Within r2SCAN+rVV10, Cs2(SH)(SeH) (space group Pm) is found to have a ΔHf of -0.89 eV per atom.
triclinic Ba12MoSn4P10Cl (space group P1, No. 1) was studied in r2SCAN+rVV10, where its ΔHf equals -0.99 eV per atom.
Within HSE06, orthorhombic Sr2La2CoFeO8 (space group Amm2, No. 38) is found to have a ΔHf of -2.67 eV per atom.
Within r2SCAN, rhombohedral K6Sc7Zr14O14N14 (space group R3, No. 146) is found to have a ΔHf of -2.49 eV per atom.
tetragonal Ba4SrO5 (space group I4/m, No. 87) was studied in r2SCAN, where its ΔHf equals -2.79 eV per atom.
orthorhombic samarium nickelate (space group Pnma, No. 62) was studied in r2SCAN+U, where its ΔHf equals -2.48 eV per atom.
trigonal Yb(OH)2 (space group P-3m1, No. 164) was studied in r2SCAN+D4, where its ΔHf equals -1.97 eV per atom.
cubic TiTaRu2 (space group Fm-3m, No. 225) was studied in r2SCAN, where its ΔHf equals -0.61 eV per atom.
Within r2SCAN, alpha-Ta2C (space group P-3m1) is found to have a ΔHf of -0.70 eV per atom. As measured, Ta2C (P-3m1) has a formation enthalpy of -51 kcal/mol (298 K).
Within r2SCAN, WC (space group Fm-3m) is found to have a ΔHf of 0.32 eV per atom. When WC (hexagonal, P-6m2) is measured, the formation enthalpy is -38.1 kJ/mol (298 K, error above 10%).
Na4MgWN4 (space group I222) was studied in HSE06, where its ΔHf equals -0.40 eV per atom.
Within r2SCAN, orthorhombic KMnS2 (space group Pnma, No. 62) is found to have a ΔHf of -1.20 eV per atom.
Within HSE06, tetragonal Ca7Cu8ZnO16 (space group P-4m2, No. 115) is found to have a ΔHf of -1.72 eV per atom.
cubic Ag3SO4 (space group Fm-3m, No. 225) was studied in r2SCAN, where its ΔHf equals -0.90 eV per atom.
Sr2CuO2I2 (space group I4/mmm) was studied in r2SCAN+U+rVV10, where its ΔHf equals -2.02 eV per atom.
orthorhombic LiZnAlS3 (space group Cmc21, No. 36) was studied in r2SCAN+rVV10, where its ΔHf equals -1.28 eV per atom.
rhombohedral TlIn11Hf2(BO3)14 (space group R-3, No. 148) was studied in r2SCAN, where its ΔHf equals -2.41 eV per atom.
hexagonal Rh3InBi2 (space group P6/mmm, No. 191) was studied in r2SCAN+rVV10, where its ΔHf equals -0.17 eV per atom.
Within r2SCAN, trigonal RbBaHf6N9 (space group P312, No. 149) is found to have a ΔHf of -1.71 eV per atom.
Within HSE06, rhombohedral Ba3Y4O9 (space group R3, No. 146) is found to have a ΔHf of -3.29 eV per atom.
Within r2SCAN, orthorhombic Mg3ZnS4 (space group Pmn21, No. 31) is found to have a ΔHf of -1.48 eV per atom.
tetragonal BaPdSnS4 (space group I4/mcm, No. 140) was studied in r2SCAN, where its ΔHf equals -1.03 eV per atom.
trigonal PbTaO2N (space group P31, No. 144) was studied in r2SCAN, where its ΔHf equals -1.80 eV per atom.
cubic Ni2Sc2O7 (space group Fd-3m, No. 227) was studied in r2SCAN, where its ΔHf equals -2.27 eV per atom.
Within r2SCAN, melanothallite (Cu2OCl2) is found to have a ΔHf of -0.76 eV per atom. Measurements on Cu2OCl2 (Fddd) find a formation enthalpy of -384.65 kJ/mol (298 K).
Within r2SCAN, orthorhombic TbNi2P (space group Pnma, No. 62) is found to have a ΔHf of -0.86 eV per atom.
monoclinic FeNiB (space group C2, No. 5) was studied in r2SCAN, where its ΔHf equals -0.22 eV per atom.
tetragonal YNbMoAl4 (space group I-4m2, No. 119) was studied in r2SCAN, where its ΔHf equals -0.45 eV per atom.
monoclinic CsCu7 (space group C2/m, No. 12) was studied in r2SCAN+rVV10, where its ΔHf equals 0.11 eV per atom.
orthorhombic Mg2In2O5 (space group Pbam, No. 55) was studied in r2SCAN, where its ΔHf equals -2.26 eV per atom.
Within r2SCAN+rVV10, hexagonal CaNi (space group P63/mmc, No. 194) is found to have a ΔHf of -0.08 eV per atom.
Within r2SCAN+rVV10, Ti2CBi (space group C2/m) is found to have a ΔHf of -0.67 eV per atom.